Simulation summary

formula & case & theory & remark & log10 of the rate constant in s⁻¹ from the pre-reaction complex at 400 °C & log10 of the rate constant in s⁻¹ from the pre-reaction complex at 900 °C \\
\hline
amorphous MgSiO3 & reaction Si-O + H2O → Si-OH + H-O of one molecule with one Si-O bond, at one 1.62 Å bond picked as typical, with the attacked Si bonded to 4 O, and the leaving O to 1 Si and 2 Mg at angles of 98° and 130° to the bond & transition-state theory on r2SCAN+rVV10 & not checked against measurements; a learned potential made the glass; other bonds change too; the search is unsure in glasses with a metal; includes the molecule's move from another atom, where it may react more easily; rough, as the saddle's unstable mode wasn't resolved; the attacked bond doesn't fully break; no tunnelling or back reaction & -8.4 & 0.5 \\